First-principles data

Calculations on a nanosheet of Mo2WSeS5 with PET-OMat-S (machine-learned potential) (remark: doubtful: the cell and its end members may not have kept one structure) yield a mixing energy relative to isostructural Mo3SeS5 and W3SeS5 sheets of 0.202 meV atom⁻¹.